Task: estimate the PBEsol result for Bi6GeTe3Se2 [C2/m].
Answer: volume per atom 29.4 Å^3/atom

Task: estimate the HSE06 result for Sc3Ag2Cu [P-3m1].
Answer: volume per atom 19.3 Å^3/atom

Q: What does WC give for Mg2FeO4 [Cmmm] (parallel spin alignment)?
A: The volume per atom is 10.3 Å^3/atom.

Q: What does PBEsol give for Zr4GaCdC2 [P-6m2]?
A: The volume per atom is 17.2 Å^3/atom.